Computed values

Within LDA, a sheet of trigonal PdLi$_2$Br$_6$ in P$\bar{3}$1m (1 layer) is found to have an E$_f$ of -1.12 eV per atom.
rhombohedral Ca$_2$CsO$_6$I in R3 was studied in SevenNet-0 (machine-learned potential), where its E$_f$ equals -1.75 eV per atom.
Within PET-OMAD-S (machine-learned potential), orthorhombic GaCuZrSe$_3$ in Cmcm is found to have an E$_f$ of -0.79 eV per atom.
tetragonal InMnTi$_2$ in P4/mmm was studied in MACE-MPA-0 (machine-learned potential) (remark: doubtful: it relaxed to a cell whose proportions differ from the given one's by over 8%), where its E$_f$ equals -0.24 eV per atom.
orthorhombic RhIr$_3$V$_6$ in Amm2 was studied in PBEsol, where its E$_f$ equals -0.28 eV per atom.
rhombohedral Al$_6$Zn$_2$ScHf$_3$ in R3m was studied in MS0 (remark: doubtful: it includes the strain energy of another functional's geometry), where its E$_f$ equals -0.45 eV per atom.
monoclinic NbMg$_5$O$_6$ in C2/m was studied in SCAN (remark: doubtful: it includes the strain energy of another functional's geometry), where its E$_f$ equals -2.58 eV per atom.
Within HSE06, Nb3V8Ru in R3m is found to have an E$_f$ of -0.12 eV per atom.